First-principles data

## YMg3Ni2 in C2/m
r²SCAN results
bandwidth of hyperbolic dispersion: 0.00 eV
average interband ε₂ between 800 and 2500 nm: 44

## Mg2In5Ga in Cmcm
r²SCAN results
bandwidth of hyperbolic dispersion: 0.00 eV
average interband ε₂ between 800 and 2500 nm: 92

## orthorhombic PdBiSb in No. 31
r²SCAN+rVV10 results
bandwidth of hyperbolic dispersion: 0.00 eV
average interband ε₂ between 800 and 2500 nm: 37

## CaMgSn6 in P4/mmm
r²SCAN results
bandwidth of hyperbolic dispersion: 0.00 eV
average interband ε₂ between 800 and 2500 nm: 105

## monoclinic Nb5W2Mo5 in No. 12
r²SCAN results
bandwidth of hyperbolic dispersion: 0.00 eV
average interband ε₂ between 800 and 2500 nm: 39

## Ba2Mg15Al2 in R-3m
r²SCAN results
bandwidth of hyperbolic dispersion: 0.00 eV
average interband ε₂ between 800 and 2500 nm: 62

## monoclinic ScAg8In2 in No. 12
r²SCAN results
bandwidth of hyperbolic dispersion: 0.00 eV
average interband ε₂ between 800 and 2500 nm: 54

## monoclinic Nb2Mo8Ga in No. 12
r²SCAN results
bandwidth of hyperbolic dispersion: 0.00 eV
average interband ε₂ between 800 and 2500 nm: 72

## tetragonal Pd5GeSb in No. 123
r²SCAN results
bandwidth of hyperbolic dispersion: 0.00 eV
average interband ε₂ between 800 and 2500 nm: 43

## Cu3Al2 in R-3m
r²SCAN results
bandwidth of hyperbolic dispersion: 0.00 eV
average interband ε₂ between 800 and 2500 nm: 7.3

## tetragonal Sr2Rh4Sn3Ge in No. 115
r²SCAN results
bandwidth of hyperbolic dispersion: 0.00 eV
average interband ε₂ between 800 and 2500 nm: 42

## Pd2Ag in C2/m
r²SCAN results
bandwidth of hyperbolic dispersion: 0.00 eV
average interband ε₂ between 800 and 2500 nm: 37

## monoclinic Ni8GaSb2 in No. 12
r²SCAN results
bandwidth of hyperbolic dispersion: 0.00 eV
average interband ε₂ between 800 and 2500 nm: 40

## orthorhombic YFeCo in No. 74
r²SCAN results
bandwidth of hyperbolic dispersion: 0.00 eV
average interband ε₂ between 800 and 2500 nm: 37

## orthorhombic ScNiIn2 in No. 63
r²SCAN results
bandwidth of hyperbolic dispersion: 0.00 eV
average interband ε₂ between 800 and 2500 nm: 29

## trigonal Ti4CSb2P in No. 164
r²SCAN results
bandwidth of hyperbolic dispersion: 0.00 eV
average interband ε₂ between 800 and 2500 nm: 37

## tetragonal CaGa in No. 139
r²SCAN results
bandwidth of hyperbolic dispersion: 0.00 eV
average interband ε₂ between 800 and 2500 nm: 25

## orthorhombic LiTeI4 in No. 66
r²SCAN+rVV10 results
bandwidth of hyperbolic dispersion: 1.04 eV
average interband ε₂ between 800 and 2500 nm: 4.0

## tetragonal CaPt4Sn2 in No. 136
r²SCAN results
bandwidth of hyperbolic dispersion: 0.00 eV
average interband ε₂ between 800 and 2500 nm: 33

## monoclinic Y4Bi2AsTe in No. 10
r²SCAN+rVV10 results
bandwidth of hyperbolic dispersion: 0.00 eV
average interband ε₂ between 800 and 2500 nm: 3.8

## ScMnNi in Imma
r²SCAN results
bandwidth of hyperbolic dispersion: 0.00 eV
average interband ε₂ between 800 and 2500 nm: 41

## hexagonal DyMgPd in No. 189
r²SCAN results
bandwidth of hyperbolic dispersion: 0.00 eV
average interband ε₂ between 800 and 2500 nm: 43

## Zn2Ga5Sn in Immm
r²SCAN results
bandwidth of hyperbolic dispersion: 0.00 eV
average interband ε₂ between 800 and 2500 nm: 108

## tetragonal Ni4AuAl5 in No. 123
r²SCAN results
bandwidth of hyperbolic dispersion: 0.00 eV
average interband ε₂ between 800 and 2500 nm: 8.4